| compound | case | functional | remark | Bader charge of Mo (ground state) [e] | Bader charge of Mo (with the core hole, counting its charge) [e] | range of the initial-state Mo 3d5/2 shifts over the like atoms (highest less lowest) [eV] |
|---|---|---|---|---|---|---|
| clean Mo(110) | surface Mo atom (bonded to H and 10 Mo, and to Si of the adsorbate; 0.1 Å above the adsorbate-free surface's top heavy atom; one of 2 alike) beside reacted SiH3(NEt2) (split into C4H11NSi (on Mo) and 2 × H (on Mo)), θ = 0.89 nm⁻² | r²SCAN on r²SCAN+rVV10 geometries | other products may be lower | 0.19 | -0.31 | 0.09 |